Simulation summary

formation of the ScH2⁺/H⁻ ion pair in electron collisions with free ScH3 molecules / ωB97M-V//ωB97X-D3(BJ) (remark: not checked against measurements; a ground state's spin is unsure) / thermochemical threshold at 0 K: 8.92 eV
gas-phase dissociative ionization e⁻ + SiF3(OiPr) → SiF2(OiPr)⁺ + F + 2 e⁻ / B2GP-PLYP-D3(BJ)//ωB97X-D3(BJ) (remark: not checked against measurements) / thermochemical threshold at 0 K: 14.50 eV
gas-phase dissociative electron attachment e⁻ + Al(MeCp)Me2 → AlMe2⁻ + MeCp / ωB97M-V//ωB97X-D3(BJ) (remark: not checked against measurements) / thermochemical threshold at 0 K: 2.54 eV
gas-phase dissociative electron attachment e⁻ + Hf(NH2)(NMe2) → Hf(NH2) + NMe2⁻ / ωB97M-V//ωB97X-D3(BJ) (remark: not checked against measurements) / thermochemical threshold at 0 K: 3.41 eV
gas-phase GaCl⁺ production via e⁻ + GaCl(NH3) → GaCl⁺ + NH3 + 2e⁻ / PBE0-D3(BJ)//ωB97X-D3(BJ) (remark: not checked against measurements) / thermochemical threshold at 0 K: 10.23 eV
gas-phase ion-pair formation e⁻ + HNEtMe → NEtMe⁺ (rearranged) + H⁻ + e⁻, parent molecule: ethylmethylamine / r2SCAN-D4//ωB97X-D3(BJ) (remark: not checked against measurements) / thermochemical threshold at 0 K: 8.38 eV
the gas-phase ion-pair formation e⁻ + TiFCl3 → TiCl3⁺ + F⁻ + e⁻ / B2GP-PLYP-D3(BJ)//ωB97X-D3(BJ) (remark: not checked against measurements) / thermochemical threshold at 0 K: 10.95 eV
the gas-phase dissociative electron attachment e⁻ + RhCp(thf) → Rh(thf) + Cp⁻, thf: tetrahydrofuran / PBE0-D3(BJ)//ωB97X-D3(BJ) (remark: not checked against measurements; a ground state's spin is unsure) / thermochemical threshold at 0 K: 1.74 eV
the gas-phase dissociative ionization e⁻ + SiH3(SMe) → SiH2(SMe)⁺ + H + 2 e⁻ / B2GP-PLYP-D3(BJ)//ωB97X-D3(BJ) (remark: not checked against measurements) / thermochemical threshold at 0 K: 10.60 eV
gas-phase dissociative electron attachment e⁻ + BMe2(NH3) → BMe(NH3) + CH3⁻ / PBE0-D3(BJ)//ωB97X-D3(BJ) (remark: not checked against measurements) / thermochemical threshold at 0 K: 3.93 eV
formation of the SiHFBr⁺/Cl⁻ ion pair in electron collisions with free SiHFClBr molecules / ωB97M-V//ωB97X-D3(BJ) (remark: not checked against measurements) / thermochemical threshold at 0 K: 9.11 eV
gas-phase dissociative electron attachment e⁻ + SnCl2(NEtMe) → SnCl2⁻ + NEtMe / B2GP-PLYP-D3(BJ)//ωB97X-D3(BJ) (remark: not checked against measurements) / thermochemical threshold at 0 K: -0.50 eV